Calculated properties

| crystal | theory | remark | result |
|---|---|---|---|
| Pnma LaYO3(001) on I-42d CuInSe2(110), fit 2 | r²SCAN+rVV10 with HSE06 band edges | - | band offset VBM(LaYO₃) − VBM(CuInSe₂) -1.66 eV; band offset CBM(LaYO₃) − CBM(CuInSe₂) 3.96 eV |
| film of CaNb₂O₆(100) on Ge₂ON₂(110), fit 2 | r²SCAN+rVV10 with HSE06 band edges | - | band offset VBM(CaNb₂O₆) − VBM(Ge₂ON₂) -0.350 eV; band offset CBM(CaNb₂O₆) − CBM(Ge₂ON₂) 0.477 eV |
| film of Si₃Ge(112) [diamond structure (110)] on TmNiSb(110) | r²SCAN+rVV10 with HSE06 band edges | 4f levels left out | band offset VBM(Si₃Ge) − VBM(TmNiSb) -0.0499 eV; band offset CBM(Si₃Ge) − CBM(TmNiSb) 0.392 eV |
| P42/mnm RuIn3(001) on R-3c Al2O3(01-12) | r²SCAN+rVV10 with HSE06 band edges | - | band offset VBM(RuIn₃) − VBM(Al₂O₃) 3.85 eV; band offset CBM(RuIn₃) − CBM(Al₂O₃) -3.79 eV |
| P2/c ScNbO4(110) on P-4m2 InGaAs2(100) [zincblende (110)] | r²SCAN+rVV10 with HSE06 band edges | - | band offset VBM(ScNbO₄) − VBM(InGaAs₂) -3.46 eV; band offset CBM(ScNbO₄) − CBM(InGaAs₂) 1.12 eV |
| film of CaMgC₂O₆(10-14) on PbI₂(0001) [4H polytype] | r²SCAN+rVV10 with HSE06 band edges | - | band offset VBM(CaMgC₂O₆) − VBM(PbI₂) -1.18 eV; band offset CBM(CaMgC₂O₆) − CBM(PbI₂) 3.82 eV |
| film of GdNbO₄(010) on Sr₂Sn(100) | r²SCAN+rVV10 with HSE06 band edges | 4f levels left out | band offset VBM(GdNbO₄) − VBM(Sr₂Sn) -4.83 eV; band offset CBM(GdNbO₄) − CBM(Sr₂Sn) -0.173 eV |
| Pnma BaI2(100) on P-43m Cu3VSe4(100) | r²SCAN+rVV10 with HSE06 band edges | - | band offset VBM(BaI₂) − VBM(Cu₃VSe₄) -1.24 eV; band offset CBM(BaI₂) − CBM(Cu₃VSe₄) 0.957 eV |
| film of BaTiF₆(11-20) on BaSnF₆(11-20) | r²SCAN+rVV10 with HSE06 band edges | - | band offset VBM(BaTiF₆) − VBM(BaSnF₆) 0.587 eV; band offset CBM(BaTiF₆) − CBM(BaSnF₆) -0.526 eV |
| film of AlP(110) on SiC(110) [F-43m] | r²SCAN+rVV10 with HSE06 band edges | - | band offset VBM(AlP) − VBM(SiC) 0.193 eV; band offset CBM(AlP) − CBM(SiC) 0.235 eV |
| Pnnm InS(101) on 6H SiC(0001)B | r²SCAN+rVV10 with HSE06 band edges | - | band offset VBM(InS) − VBM(SiC) 0.621 eV; band offset CBM(InS) − CBM(SiC) -0.405 eV |
| film of PtS₂(0001) on hexagonal MoTe₂(0001), fit 2 | r²SCAN+rVV10 with HSE06 band edges | - | band offset VBM(PtS₂) − VBM(MoTe₂) -0.561 eV; band offset CBM(PtS₂) − CBM(MoTe₂) -0.570 eV |